First-principles data

Ti2PS2 [R-3m], 2D form, 2-layer-thick film by r2SCAN+D3(BJ) -> mean distance to the nearest neighbour 2.429 Å, height between the outermost atoms 14.31 Å, mean spacing of the layers 8.583 Å
Pt2AuCu intermetallic [P63/mmc], (11-20) facet, 5.5 Å thick film by r2SCAN -> mean distance to the nearest neighbour 2.598 Å, distance between the film's outermost nuclei 4.272 Å, shortest distance between two atoms 2.548 Å
vanadium thallium fluoride (VTlF2), (11-20) slab, ca. 10 Å thick, in the ordered crystal's own setting, outermost Tl sites occupied by Al by PBEsol -> mean distance to the nearest neighbour 2.208 Å, height between the outermost atoms 8.052 Å, distance from a replaced site to the nearest atom of the rest of the film 2.770 Å
(010) Hf3Ti2C2N3 surface [Imm2], 6.7 Å thick film by r2SCAN -> mean distance to the nearest neighbour 2.164 Å, distance between the film's outermost nuclei 4.614 Å, shortest distance between two atoms 2.083 Å
YbBr2 [Pbcn], (110) surface, 10.1 Å film by HSE06 -> mean distance to the nearest neighbour 2.861 Å, distance between the film's outermost nuclei 8.864 Å, shortest distance between two atoms 2.811 Å
(110) CaSiN2 surface [I-42d], 9.2 Å thick film by HSE06 -> mean distance to the nearest neighbour 1.870 Å, distance between the film's outermost nuclei 8.085 Å, shortest distance between two atoms 1.637 Å
In4SnTe5 [I4/mmm], (100) surface, 6.6 Å film by r2SCAN -> mean distance to the nearest neighbour 3.005 Å, distance between the film's outermost nuclei 4.689 Å, shortest distance between two atoms 2.915 Å
MgGeSb2 [P3m1], (11-20) surface, 4.4 Å film by r2SCAN -> mean distance to the nearest neighbour 2.598 Å, distance between the film's outermost nuclei 3.339 Å, shortest distance between two atoms 2.538 Å
ZrS2 [P21/m], (100) surface, 9.6 Å film by HSE06 -> mean distance to the nearest neighbour 2.542 Å, distance between the film's outermost nuclei 7.619 Å, shortest distance between two atoms 2.485 Å
(10-10) Ca3Ag3As2Sb surface [P-62m], 6.2 Å thick film by r2SCAN -> mean distance to the nearest neighbour 2.753 Å, distance between the film's outermost nuclei 5.213 Å, shortest distance between two atoms 2.607 Å
Li5ReN4 [Pmmn], (010) surface, 13.4 Å film by PBEsol -> mean distance to the nearest neighbour 1.917 Å, distance between the film's outermost nuclei 12.90 Å, shortest distance between two atoms 1.807 Å
AuGaBrI3 [P1], 2D form, 2-layer-thick film by rev-vdW-DF2 -> mean distance to the nearest neighbour 2.523 Å, height between the outermost atoms 9.307 Å, mean spacing of the layers 5.416 Å